HSE06 gives a Ti₃TaRu₄(110) slab (P4/mmm) (8.7 Å thick film) (remark: doubtful: it includes the strain energy of another functional's geometry) a specific surface energy of 2.78 J m⁻².
r²SCAN predicts that a VW₂GeSi₅(010) slab (Fmm2) (20.4 Å thick film) has a specific surface energy of 2.47 J m⁻².
PET-OMAD-S (machine-learned potential) gives a Zr₄Zn₂S(100) slab (C2/m) (8.9 Å thick film) a specific surface energy of 1.72 J m⁻².
HSE06 predicts that the (11-20) surface of Mg2LaZn2Sn2 (R-3m) (7.0 Å film) (remark: doubtful: it includes the strain energy of another functional's geometry) has a specific surface energy of 0.63 J m⁻².
PBEsol+U predicts that a Sr₂Zn₃O₅(010) slab (Immm) (8.4 Å thick film) (remark: doubtful: it includes the strain energy of another functional's geometry) has a specific surface energy of 0.80 J m⁻².
HSE06 predicts that a Mg₂IrAl₃(101̄0) slab (P6₃/mmc) (4.5 Å thick film) (remark: doubtful: it includes the strain energy of another functional's geometry) has a specific surface energy of 1.09 J m⁻².
r²SCAN gives a Ti₄AuC₂As(112̄0) slab (P6̄m2) (7.7 Å thick film) a specific surface energy of 2.01 J m⁻².
PET-OMat-S (machine-learned potential) gives the (11-20) surface of BaCu2In (R-3m) (9.0 Å film) a specific surface energy of 0.65 J m⁻².
WC gives a Tl₂HgSnTe₄(100) slab (I4̄2m) (4.2 Å thick film) (remark: doubtful: it includes the strain energy of another functional's geometry) a specific surface energy of 0.23 J m⁻².
PET-OMat-S (machine-learned potential) gives the (001) surface of Mg6Sn5Bi (Immm) (14.5 Å film) a specific surface energy of 0.43 J m⁻².
PBEsol gives an ordered Zr₀.₅Ti₀.₅As(112̄0) slab (P6₃mc) (3.7 Å thick film) a specific surface energy of 1.23 J m⁻².
HSE06 predicts that an ordered Ta₀.₅Nb₀.₅W₀.₅Mo₀.₅(110) slab (P4mm) (6.8 Å thick film) (remark: doubtful: it includes the strain energy of another functional's geometry) has a specific surface energy of 3.15 J m⁻².